Simulation summary

At the DFT (r2SCAN) level, a Ga atom (bonded to 4 O; 2.93 Å from the defect) at an O vacancy holding two H (charge +2; as one H on metal and a hydroxyl; the missing O was bonded to 3 In and 1 Ga; nearest metals In at 2.1 Å, Ga at 2.1 Å, In at 2.4 Å, In at 2.6 Å and In at 3.3 Å) in amorphous indium gallium oxide with an atomic In:Ga ratio of 2:1 (remark: not checked against measurements; a learned potential made the glass; without the cell's charged background, about 0.2 eV higher per unit of positive charge; with the core hole its sign may differ) shows an initial-state Ga 1s binding energy relative to the average for gallium in the defect-free film of 0.25 eV and an initial-state chemical shift of the Ga 1s XPS binding energy from the same atom's defect-free value of 0.17 eV.

According to LAK on r²SCAN geometries, a Zn atom (bonded to 5 O; 3.07 Å from the defect) at interstitial H (charge -1; as a hydroxyl; nearest metals Zn at 2.3 Å, Zn at 2.4 Å, Ga at 3.0 Å, In at 3.0 Å and Zn at 3.0 Å) in amorphous InGaZnO4 of low density (5.53 g/cm³) (remark: such values missed their lab check; a learned potential made the glass; metals trap two of the electrons, and in HSE06 such forms are almost never as stable as charge +1; includes a lasting rearrangement of the glass) has a ⁶⁷Zn quadrupole coupling constant (C_Q) of 22.5 MHz.

According to PBEsol on r²SCAN geometries, Al migration by the vacancy mechanism in Ta2N in P-31m (on Ta's site, paired with a vacancy of Ta, rich limits set by the pure elements or spontaneous vacancies, ignoring other compounds) (remark: the same calculation in r2SCAN missed its lab check; diffusion in real samples may be far faster) has a Q with thermal equilibrium vacancies (Ta-rich limit) of 6.23 eV and a Q with thermal equilibrium vacancies (N-rich limit) of 4.64 eV.

According to PBE0-D3(BJ)/SMD//B3LYP-D4, the aqueous cleavage of the Si-Si bond of SiH2(OH)-Si(SiH3)3 (a cluster model of silicon) by OH⁻ (3 further explicit waters, etchant at 1 mol/L, associative path) (remark: this method missed its lab check; in ωB97M-V/SMD it lies below a neighboring minimum, so is no barrier from that side) has a free energy of the Si–Si cleavage transition state TS2 at 25 °C relative to the reactants at infinite separation of 2.2 kJ mol⁻¹.

At the B3LYP-D4/C-PCM level, the first transition state in the aqueous cleavage of the Si-H bond of SiH(SiH3)2-H (a cluster model of silicon) by F⁻ with NH4⁺ (3 further explicit waters, etchant at 1 mol/L, its parts already together, associative path; at this point: Si-F forms) shows a silicon–hydrogen separation along the bond to the leaving group of 1.534 angstrom, an imaginary-mode frequency ν_i (magnitude) of 97 cm^-1, a length of the forming Si–F bond of 2.254 angstrom and an angle θ between the incipient bond and the bond to the leaving group (LG) of 178 °.

According to HSE06 on r²SCAN geometries, an O atom (bonded to 1 In and 2 Ga; 3.05 Å from the defect) at an O vacancy (charge 0; the missing O was bonded to 4 Ga; nearest metals Ga at 1.8 Å, Ga at 2.1 Å, Ga at 2.3 Å, Ga at 2.3 Å and Ga at 3.2 Å) in amorphous In-Ga oxide (In:Ga = 1:2) (remark: such values missed their lab check; a learned potential made the glass) has a ¹⁷O C_Q of 5.69 MHz.

According to DFT (r2SCAN), the Mo interstitial in baddeleyite-type HfO₂ (net spin 2 μB at charge +2 and 1 μB at charge +1, in a metastable form at charge +1) (remark: the host also self-traps holes; such values missed their lab check) has a photoluminescence linewidth at 0 K for recombination of a valence-band hole with the defect in charge state +1 of 0.48 eV.

According to r²SCAN with semicore states, an O atom (bonded to 4 In at 2.17 to 2.23 Å) in amorphous indium zinc oxide with an atomic In:Zn ratio of 2:1 (defect-free, quenched sample 1) (remark: such values missed their lab check; a learned potential made the glass) has a ¹⁷O C_Q of -1.90 MHz.

At the ωB97X-D3(BJ) level, the transition state of the gas-phase protolysis SiH2Cl2 + HN(CH3)2 → SiH2ClN(CH3)2 + HCl (singlet path) shows a length of the forming H–Cl bond of 1.58 angstrom and a Mayer bond order between the bond-forming H and Cl atoms of 0.60.

At the RPBE at r²SCAN's lattice level, Al on Ga's site next to interstitial H in wurtzite GaN in P63mc (charge -1, Cs symmetry, local vibrational mode: the 2nd highest of 6) shows a harmonic frequency of 1440 cm^-1.

At the harmonic transition-state theory on rev-vdW-DF2 level, the reaction SiH2N(CH3)2* → SiHN(CH3)2* + H* on Si-terminated ZrSi2(021) (axes c < a < b) (remark: this method missed its lab check on barriers) shows a lg(k_fwd/s⁻¹) at 200 °C of 8.9, a lg(k_fwd/s⁻¹) at 300 °C of 9.6, a lg(k_fwd/s⁻¹) at 400 °C of 10.1 and a log10 of the reverse reaction rate per site in s⁻¹ at unit coverages and 300 °C of 6.9.

According to r²SCAN+rVV10, the reaction Al-O + H2O → Al-OH + H-O of one molecule with one Al-O bond in amorphous Al2O3 (at one 1.78 Å bond picked as typical, with the attacked Al bonded to 5 O, and the leaving O to 3 Al at angles of 129° and 136° to the bond, with the molecule beside it, before it reacts) (remark: a learned potential made the glass; other bonds change too) has a Bader charge on Al at the site of attack of 2.51 e, a Bader effective charge of the departing O atom of -1.67 e, a Bader effective charge of the O atom originating from the molecule of -1.36 e and an AIM charge on the hydrogen atom being transferred of 0.64 e.

At the ωB97M-V/C-PCM//B3LYP-D4 level, Si-Si dimer bond cleavage by aqueous HF₂⁻ at SiH-Si in the H-terminated nine-atom Si(100) cage cluster model of silicon (3 further explicit waters, etchant at 1 mol/L, associative path) (remark: this method missed its lab check; the change with temperature is unreliable) shows a log10 of the Eyring rate constant per bond (s⁻¹) at 80 °C and 1 M etchant of -0.2.

At the transition-state theory on HSE06-D3(BJ)//r²SCAN+rVV10 with a ωB97M-V cluster correction level, the reaction N-H* + MoF6 → N-MoF5* + HF (first ligand exchange) on β-Si3N4(0001) with 6.0 NH2 and 6.0 NH per nm² (1.50 nm² cell) (remark: r2SCAN+rVV10 missed its lab check on barriers; a lower path may exist) shows a log10 of the gas-surface reaction rate in s⁻¹ per free site at a reactant gas pressure of 1 Torr and 200 °C of -1.8, a log10 of the gas-surface reaction rate in s⁻¹ per free site at a reactant gas pressure of 1 Torr and 300 °C of -1.4, a log10 of the gas-surface reaction rate in s⁻¹ per free site at a reactant gas pressure of 1 Torr and 400 °C of -1.0, a log k (base 10, s⁻¹) referenced to the adsorbed state, T = 100 °C of -3.7, a log k (base 10, s⁻¹) referenced to the adsorbed state, T = 200 °C of -0.2 and a log k (base 10, s⁻¹) referenced to the adsorbed state, T = 300 °C of 2.0.

At the r²SCAN+rVV10 level, Pca2₁ HfO₂ with Al on 12.5% and Ta on 12.5% of the cation sites (stress-free, one quasi-random Hf24Al4Ta4O64 cell) shows a cell volume per cation of 32.62 Å3 and an average anion off-centring along the polar direction, relative to the fluorite sites of 0.212 angstrom.

According to transition-state theory on r²SCAN+rVV10, the reaction HfCl4 → HfCl3* + Cl* at a full inhibitor layer of 1,2,4-triazole (bound by triazole → C2H2N3* + ½ H2; 5.4 per nm²) on bare Cu(111) (1.48 nm² cell, gas at 10 Pa) (remark: not checked against measurements; from a constrained structure, not a true saddle; the inhibitors move aside, over an unknown barrier; the product can fall back, so it assumes a further step that takes 1 s; with estimated vibrations) has a log10 of the net rate per site in s⁻¹ at 150 °C, ignoring competing reactions of 3.3, a log10 of the net rate per site in s⁻¹ at 250 °C, ignoring competing reactions of 2.8 and a log10 of the net rate per site in s⁻¹ at 350 °C, ignoring competing reactions of 2.3.

According to B2GP-PLYP-D3(BJ)//ωB97X-D3(BJ), the gas-phase dissociative ionization e⁻ + SnMe3(vinyl) → SnMe3 + C2H3⁺ + 2 e⁻ (remark: not checked against measurements) has a reaction threshold energy from thermochemistry at 0 K of 11.89 eV.

According to hybrid DFT (HSE06), an O vacancy near the interface of amorphous Al2O3 on amorphous InGaZnO4 (1.4 Å into the amorphous Al2O3 from interface 2, total charge +1, reaction: H in the O vacancy → the vacancy + H on a nearby anion) (remark: one path at one site in one model; may include a change elsewhere in the stack; the products have a lower arrangement; not checked against measurements) has a reaction energy (negative = exothermic) of 1.30 eV.

At the PBEsol + Boltzmann transport with a constant mean free path level, B33 HfPt in Cmcm (r2SCAN structure, axes a < c < b) (remark: the same calculation in r2SCAN missed its lab check; the lattice has imaginary phonons at 295 K in one or more functionals) shows an ordinary low-field Hall coefficient R_H for B ∥ a at 295 K (negative for electrons) of -2.43 ×10⁻¹⁰ m³/C, a low-field Hall coefficient R_0 for H ∥ b at T = 295 K of -1.15 ×10⁻¹⁰ m³/C, a weak-field ordinary Hall constant at 295 K for a c-axis field (positive if hole-like) of -0.322 ×10⁻¹⁰ m³/C and an ordinary Hall coefficient R_0 in the weak-field limit at 295 K, averaged over directions (negative for electron-like carriers) of -1.30 ×10⁻¹⁰ m³/C.

At the rev-vdW-DF2 level, Mo/β-Mo₂N(001) (single adatom, clean surface) (remark: the same calculation in r2SCAN+rVV10 missed its lab check on metal adatoms; one such structure, met by chance) shows an adsorption energy referenced to the free atom, for the incorporated or reconstructed state of -5.340 eV.

At the r²SCAN + Boltzmann transport level, tetragonal Mg2 Rh1 in I4/mmm (remark: this method missed its lab check) shows a phonon-limited electrical resistivity along a at 373 K of 8.76 μΩ-cm, a c-axis phonon-limited resistivity at 373 K of 6.18 μΩ-cm and an average electrical resistivity over crystal directions at 373 K, phonon scattering only of 7.69 μΩ-cm.

At the optB88-vdW//rev-vdW-DF2 level, the reaction Rh(acac)(cod)(g) → Rh(s) + CH2CO(g) + 5 C2H2(g) + CO(g) + 7/2 H2(g) (acac: acetylacetonate, cod: 1,5-cyclooctadiene) (remark: this method missed its lab check, putting depositions too far uphill) shows a ZPE-uncorrected reaction energy (electronic energies only) of 15.23 eV, a reaction Gibbs energy at 200 °C with all gaseous species at partial pressures of 1 bar of 6.66 eV, a reaction Gibbs energy at 300 °C with all gaseous species at partial pressures of 1 bar of 5.16 eV and a reaction Gibbs energy at 400 °C with all gaseous species at partial pressures of 1 bar of 3.66 eV.

According to r²SCAN+rVV10, Zr(NMe2)4 adsorbed on bare Mo(110) (coverage 0.89 per nm², intact) (remark: this method missed its lab check) has an adsorption energy (negative if bound) of -3.87 eV.

At the DFT (PBEsol) level, t-HfO₂:Y (P42/nmc) with 18.8% Y on the cation sublattice and 4.69% charge-compensating V_O on the O sublattice (stress-free, one quasi-random Hf26Y6O61 cell) (remark: the same calculation in r2SCAN+rVV10 missed its lab check; the polar phase is strongly distorted; the tetragonal cell is distorted, and is tetragonal only on average; nearer to cubic than to tetragonal) shows an energy relative to the polar orthorhombic Pca2_1 phase of -47.5 meV per formula unit.

At the DFT (r2SCAN) level, an In atom (with a share of the trapped electrons; neighbours O at 2.16, 2.17 and 2.17 Å; nearest metal In at 2.93 Å; 3.91 Å from the defect) at interstitial H (charge -1; as a hydroxyl; nearest metals Zn at 2.5 Å, Zn at 2.5 Å, Zn at 2.6 Å, In at 2.6 Å and In at 2.6 Å) in amorphous indium zinc oxide with an atomic In:Zn ratio of 1:1 (remark: a learned potential made the glass; metals trap two of the electrons, and in HSE06 such forms are almost never as stable as charge +1) shows a defect-induced increase in the s-electron population of the atom's sphere of 0.22.

According to DD-RSH-CAM, N replacing C in monoclinic B4 C1 in Cm (on the 2a site with 4 B neighbours at a mean 1.56 Å) has a nearest-neighbour distance d_NN of N (neighbour: B), charge +1 of 1.39 angstrom, a distance of the N atom from the lattice site, charge +1 of 0.02 angstrom, a nearest-neighbour distance d_NN of N (neighbour: B), charge -1 of 1.40 angstrom and a distance of the N atom from the lattice site, charge -1 of 0.63 angstrom.

According to scalar-relativistic r²SCAN, an isolated neutral Ir–Tl atom pair (lowest electronic state found, the interaction energy over the bare nuclei's repulsion) (remark: not checked against measurements; lacks spin-orbit coupling, which matters here) has a Coulomb screening function at an internuclear distance of 2 Å of 3.58e-05, a Coulomb screening function at an internuclear distance of 2.2 Å of -3.11e-05 and a Coulomb screening function at an internuclear distance of 2.4 Å of -6.69e-05.

At the HSE06 on r²SCAN geometries level, 1/3[1̄21̄0](101̄0) slip in hexagonal Be1 O1 in P6₃mc (between atomic planes 1.55 Å apart) (remark: not checked against measurements) shows an unstable stacking energy, atoms relaxed only perpendicular to the fault plane of 2704 mJ/m².

According to hybrid DFT (HSE06), polar orthorhombic (Pca21) HfO2 with Ba on 6.25% of the cation sites and compensating vacancies on 3.12% of the O sites (stress-free, one quasi-random Hf30Ba2O62 cell, single domain, axis 1 the long one and 3 along the polarization as counted from fluorite) (remark: not checked against measurements) has a 33 component of the piezoelectric strain tensor d of -1.9 pm/V, a 31 component of the piezoelectric strain tensor d of -4.2 pm/V, a 32 component of the piezoelectric strain tensor d of -3.6 pm/V, a 15 component of the piezoelectric strain tensor d of -7.6 pm/V, a 24 component of the piezoelectric strain tensor d of 3.1 pm/V and a film piezoelectric modulus d33,f under substrate clamping, along c of -4.07 pm/V.

At the LAK on r²SCAN geometries level, a Ga atom (bonded to 4 O; 3.42 Å from the defect) at an O vacancy (charge +2; the missing O was bonded to 1 In, 1 Ga and 2 Zn; nearest metals Zn at 1.7 Å, Zn at 2.1 Å, Ga at 2.3 Å, In at 2.7 Å and Zn at 3.1 Å) in In-Ga-Zn oxide (amorphous, 1:1:4 metal atomic ratio) (remark: such values missed their lab check; a learned potential made the glass; the sign means little, as η is near 1) shows a C_Q(⁷¹Ga) of -18.2 MHz.

At the transition-state theory on rev-vdW-DF2//r²SCAN+rVV10 level, the reaction N-AlMe(OiPr)* + NH3 → N-Al(NH2)(OiPr)* + CH4 (co-reactant's ligand exchange; following N-H* + AlMe2(OiPr) → N-AlMe(OiPr)* + CH4; the grafted Al is bonded to one N and one NH2 of the surface) on AlN (101̄0) surface, NH₂:Al = 1:1 and H:N = 1:1 in the top layer, NH₂ on Al and H on N (0.93 nm² cell) (remark: r2SCAN+rVV10 missed its lab check on barriers; a lower path may exist) shows a log k (base 10, s⁻¹) referenced to the adsorbed state, T = 300 °C of -4.4 and a log k (base 10, s⁻¹) referenced to the adsorbed state, T = 400 °C of -1.8.

At the RPBE//rev-vdW-DF2 level, surface-bound CH₃C on the mixed Hf/N-terminated (100) plane of HfN (1.03 nm² cell) (remark: not checked against measurements; the program warned about an electronic state) shows an E_form per adsorbate (mean, 1.0 nm⁻², reference states CH₄(g), H₂(g)) of 3.48 eV, an E_form per adsorbate (mean, 1.9 nm⁻², reference states CH₄(g), H₂(g)) of 3.49 eV, an E_form per adsorbate (mean, 2.9 nm⁻², reference states CH₄(g), H₂(g)) of 3.49 eV, an E_form per adsorbate (mean, 3.9 nm⁻², reference states CH₄(g), H₂(g)) of 3.48 eV, an E_form per adsorbate (mean, 4.9 nm⁻², reference states CH₄(g), H₂(g)) of 3.57 eV and an E_form per adsorbate (mean, 5.8 nm⁻², reference states CH₄(g), H₂(g)) of 3.62 eV.